First-principles data

formula  symmetry  system  method  result
WPt2 intermetallic  #71  -  SCAN+rVV10  cell volume per atom 14.7 A^3/atom
Ni2Te  Cmcm  +1.5% biaxial strain in the (010) plane  rMS-RPBEl  calculated energy gap 0.00 eV